First-principles data

A surface Ti atom (bonded to 5 O, and to N of the adsorbate; 1.5 Å below the adsorbate-free surface's top heavy atom) beside intact adsorbed trimethyl(pyrrolidino)silane on hydroxylated (001) surface of anatase TiO₂ with 4.7 terminal OH groups per nm² (areal coverage of 0.78 per square nanometer) was studied in r2SCAN on r2SCAN+rVV10 geometries (remark: the real surface's full reconstruction is left out; at best metastable, as a reacted form is lower), where its Bader charge of Ti (ground state) equals 2.31 e and its Bader charge of Ti (with the core hole, counting its charge) equals 2.09 e.